r2SCAN predicts that a Ga dangling bond (backed by three As) with added Cl near the interface of Al2O3 on In0.5Ga0.5As(110) (0.8 Å deep in In0.5Ga0.5As from interface 2, the bottom (110) face of In0.5Ga0.5As in contact with Al2O3) (remark: one site in one model; the site was built around H, so may be tight; a lower structure may be missing; the passivant also bonds to other atoms; includes a wider rearrangement of the stack; not checked against measurements) has an energy of reaction for passivation, with the atomic chemical potential fixed by Cl2 molecules and EF at the centre of the In0.5Ga0.5As band gap (negative if energy is released) of -2.78 eV and a passivation reaction energy (negative if exothermic) from HCl, releasing 1/2 H2 (Fermi level at mid-gap of In0.5Ga0.5As) of -1.81 eV. r2SCAN gives Ta substituting for Hf (TaHf) in HfO2 in Pca2_1 (N↑ − N↓ equivalent to 0 μB at q = -3 and 1 μB at q = -4) a mass-weighted displacement ΔQ between charge states -3 and -4 of 7.65 amu^½ Å and a max. atomic displacement, -3/-4 of 0.44 Å. transition-state theory on optB88-vdW//r²SCAN+rVV10 gives the reaction toluidine → C7H8N* + H* (by C-H scission; toluidine = p-toluidine) on bare Cu(111) (0.88 nm² cell, gas at 10 Pa) (remark: r2SCAN+rVV10 missed its lab check on sticking probabilities) an Arrhenius activation energy for reaction from the adsorbed state (250 °C) of 1.39 eV, a log10 of the forward rate constant from the adsorbed state (s⁻¹) at 250 °C of -0.5, a log10 kr (reverse reaction, kr in s⁻¹) at 250 °C of 8.4 and a base-10 logarithm of the reactive sticking coefficient, 250 °C of -8.7. r2SCAN predicts that F bound to the Ti vacancy in AlTiN2 in I4_1/amd (F next to 2 Ti and 5 N and 1 Al, one Al atom moved from its own site to a site of Ti) has a Bader charge on F of -0.73 e and a Bader atomic volume of fluorine of 8.8 Å3. DD-r²SCAN gives Cu substituting for Zn (CuZn) in zinc-blende ZnS in F-43m (energetically preferred configuration in each charge state) (remark: not checked against measurements) a (0/1−) level relative to the valence band maximum of 1.35 eV, a rate of change with pressure of ET − EV for the (0/-1) level of -12 meV/GPa and a d[EC − ε(0/-1)]/dP of 73 meV/GPa. Measurements on ZnS (zinc blende, F-43m) find a defect level above the valence band of 1.2 eV (for Cu, acceptor). HSE06 on r²SCAN geometries gives a Ga atom (bonded to 4 O; 3.41 Å from the defect) at interstitial H (charge +1; as a hydroxyl; nearest metals Ga at 2.4 Å, Zn at 2.5 Å, Ga at 2.7 Å, Ga at 3.4 Å and Zn at 3.5 Å) in low-density non-crystalline InGaZnO4 (mass density 5.24 g/cm³) (remark: such values missed their lab check; a learned potential made the glass) a NQCC C_Q for Ga-71 of 15.7 MHz. a collision-limit estimate on ωB97M-V//PBE0-D3(BJ) predicts that the gas-phase reaction Hf(NMe2)(OiPr)3 → Hf(OiPr)3 + NMe2 (remark: not checked against measurements) has a log10 of an upper bound on the high-pressure rate constant in s⁻¹ at 200 °C of -21.3, a log10 of an upper bound on the high-pressure rate constant in s⁻¹ at 300 °C of -14.0 and a log10 of an upper bound on the high-pressure rate constant in s⁻¹ at 400 °C of -8.9. HSE06 (partly with r²SCAN force constants) + T-matrix and Boltzmann transport gives Ge substituting for Ga (GeGa) in GaAs (net charge +1 per defect, number density 1 x 10^20/cm^3, scattering by free charge carriers excluded) (remark: the same calculation in r2SCAN missed its lab check on dopants that give free carriers; the defect's scattering is probably a little low) a κph at 300 K for a 20 nm phonon-boundary scattering length of 7.06 W/m·K, a κph at 300 K for a 100 nm phonon-boundary scattering length of 16.2 W/m·K and a κph at 300 K for a 1000 nm phonon-boundary scattering length of 31.2 W/m·K. B2GP-PLYP-D3(BJ)//ωB97X-D3(BJ) predicts that e + HfOI → I + HfO+ + 2e (dissociative ionization, gas phase) (remark: not checked against measurements) has a thermochemical threshold Eth(0 K) of 10.69 eV. HSE06-D3(BJ)//r²SCAN+rVV10 predicts that tetrakis(ethylmethylamido)hafnium adsorbed on a full inhibitor layer of (dimethylamino)trimethylsilane (bound by SiMe3(NMe2) + H* → SiC3H9* + C2H7N; 2.8 per nm²), less one molecule per cell, on amorphous SiO2 with 4.1 OH/nm² (1.45 nm² supercell) (remark: not checked against measurements; one patch of a glass that a learned potential made; the slab has a lower form) has a molecular adsorption energy (negative if bound) of -0.92 eV. r²SCAN-D4//ωB97X-D3(BJ) predicts that the gas-phase dissociative ionization e⁻ + GaH2(OSiMe3) → GaH2⁺ + OSiMe3 + 2 e⁻ (remark: not checked against measurements) has a thermochemical threshold Eth(0 K) of 11.71 eV. r2SCAN predicts that Cu solute atom at the Σ9 (114) symmetric tilt grain boundary about the [1-10] axis in body-centred cubic Mo (1 solute atom per 0.84 nm²) (remark: not checked against measurements) has a ΔE_seg,FS from substitutional bulk Mo, solute in as-cleaved position, negative if bound of -1.55 eV. LAK on r²SCAN geometries predicts that an H atom (of a hydroxyl; nearest O at 0.972 and 2.07 Å; its O has Zn at 2.02 Å (which has 4 O), Ga at 2.14 Å (6 O), In at 2.28 Å (5 O)) at interstitial H (charge +1; as a hydroxyl; nearest metals Zn at 2.4 Å, Zn at 2.5 Å, Ga at 2.6 Å, Zn at 2.7 Å and In at 2.7 Å) in amorphous In-Ga-Zn oxide (In:Ga:Zn = 1:3:2) (remark: such values missed their lab check, which had only other elements; a learned potential made the glass) has a quadrupolar coupling C_Q(²H) of 0.276 MHz and an electric-field-gradient (EFG) asymmetry η of 0.06. PBE0-D3(BJ)/SMD//B3LYP-D4 gives Si(SiH3)(SnH3)(OH)-H + OH⁻ (aqueous Si-H cleavage, SiGeSn cluster model) (associative attack at 1 molar etchant, with 3 more water molecules included explicitly) (remark: this method missed its lab check; the change with temperature is unreliable) a base-10 logarithm of the per-bond Eyring rate in s⁻¹ at 80 °C and an etchant concentration of 1 mol L⁻¹ of 3.6. TASK gives an O vacancy near the interface of monoclinic HfO2(001) on amorphous SiO2 (3.4 Å into the monoclinic HfO2 from interface 1, at a site bonded to 3 Hf) (remark: one site in one model; the defect moves or rebonds away from this site; the same calculation in HSE06 missed its lab check) a trap energy above the monoclinic HfO2 valence band, +2/0 transition of 4.13 eV. r²SCAN+rVV10 gives wurtzite Al0.67Sc0.33N containing 8.33 at.% gallium relative to total cations (uniform switching path through layered-hexagonal, (0001) film, ε_biax = +1%, one quasirandom Al28Sc16Ga4N48 cell) a spontaneous polarisation along c, taken as half the switched charge of 104.4 μC/cm2, a mean anion displacement between the two polarization states, relative to the cations of 0.994 Å and an effective charge per anion over the polarisation reversal path of -3.06 e. a collision-limit estimate on r²SCAN-D4//PBE0-D3(BJ) predicts that the gas-phase reaction SnMe3(NHMe) → SnMe3 + NHMe (remark: not checked against measurements) has a log10 of an upper bound on the high-pressure rate constant in s⁻¹ at 200 °C of -10.4, a log10 of an upper bound on the high-pressure rate constant in s⁻¹ at 300 °C of -5.4 and a log10 of an upper bound on the high-pressure rate constant in s⁻¹ at 400 °C of -1.8. HSE06 on r²SCAN geometries gives an O atom (neighbours Ga at 1.83 Å (which has 3 O), In at 2.14 Å (5 O), In at 2.21 Å (6 O); 2.89 Å from the defect) at an O vacancy (charge +1; the missing O was bonded to 3 Ga; nearest metals Ga at 1.9 Å, Ga at 2.1 Å, Ga at 2.3 Å, Ga at 3.3 Å and In at 3.4 Å) in a-In-Ga-O (cation ratio In:Ga = 1:1) (remark: a learned potential made the glass; the structure isn't a minimum in HSE06; it may ionize in a larger cell; this form is never the stable one in HSE06) a s contribution to the local spin moment in the PAW sphere of 0.006 electrons and a p-orbital spin population in the atom's PAW sphere of 0.039 electrons. HSE06 + Boltzmann transport with a constant mean free path predicts that rhombohedral Ni3C (r2SCAN-relaxed structure) (remark: not checked against measurements) has a [ρ(B) − ρ(0)]/ρ(0) (orbital, B ⊥ J, mean of three axes, Bλ = 100 T nm) of 1.8 %, a [ρ(B) − ρ(0)]/ρ(0) (orbital, B ⊥ J, mean of three axes, Bλ = 1000 T nm) of 44 %, a relative resistivity change from orbital motion in a longitudinal magnetic field, averaged over three axes at Bℓ = 100 T nm of 0.86 % and a relative resistivity change from orbital motion in a longitudinal magnetic field, averaged over three axes at Bℓ = 1000 T nm of 16 %. r²SCAN+rVV10 gives the tetragonal (P42/nmc) phase of Hf0.5Zr0.5O2 doped with Ga on 6.25% of cation sites, with 1.56% of the O sites vacant for charge compensation (film constrained in plane to the (111) net of the polar phase, biaxially strained by -1%, own lowest-energy orientation, alloy modeled by one Hf15Zr15Ga2O63 SQS) (remark: not checked against measurements; the tetragonal cell is distorted, and is tetragonal only on average) a one third of the trace of the optical dielectric tensor of 4.85. HSE06 on r²SCAN geometries predicts that an O atom (bonded to 3 In at 2.04 to 2.11 Å) in amorphous In2O3 (pristine structure from quench run 2) (remark: such values missed their lab check; a learned potential made the glass; the sign means little, as η is near 1) has a C_Q(¹⁷O) of -3.83 MHz. transition-state theory on r²SCAN+rVV10 gives the reaction AsH3(g) → AsH2* + H* (dissociative adsorption) at the two atoms of one dimer (bare Ge and bare Ge) on adsorbate-free Si(001)-(2×1) (2.36 nm² surface cell) (remark: this method missed its lab check on barriers; the adsorbed state is at another site) a log10 k_ads→TS (k in s⁻¹) at 400 °C of 7.1, a log10 k_ads→TS (k in s⁻¹) at 600 °C of 8.3, a log10 k_ads→TS (k in s⁻¹) at 800 °C of 9.1 and a log10 k_ads→TS (k in s⁻¹) at 1000 °C of 9.7. ωB97M-V/SMD//B3LYP-D4 gives the second transition state in the aqueous cleavage of the Si-Si bond of Si(SiH3)3-SiH3 (a cluster model of silicon) by HF2⁻ (3 further explicit waters, etchant at 1 mol/L, associative path; at this point: Si-Si breaks and H transfer) a Wiberg bond index of the Si–Si bond to the leaving group of 0.14, an IAO-derived charge of the silicon center of 0.46 e and an intrinsic atomic orbital (IAO) charge of the departing silicon of -0.10 e. PBEsol on r²SCAN geometries predicts that an extra Mo atom in amorphous Ti35Al15N50 (relaxed from the largest voids, mean over sites) (remark: the same calculation in r2SCAN missed its lab check; a learned potential made the glass; the electronic state varies in some hops; single hops understate the barrier to diffusion) has a lowest hopping barrier (single jump) of 2.12 eV and a solution energy at the transition state of the lowest-barrier hop (bulk Mo reference) of 2.86 eV.